Calculated properties

Calculations on rhombohedral Zn3Ni3Si [R-3m] with vdW-DF-C09 yield a volume of 12 Å³ per atom.